DFT results

[SOGGA] CSb2Ti6 [P-62m], Si_C center, 1 of 6 replaced: density of states within about 0.4 eV of the Fermi level = 0.913 states/eV per atom
[optB86b-vdW] In4Pt3 [R-3m]: density of states within about 0.4 eV of the Fermi level = 0.418 states/eV per atom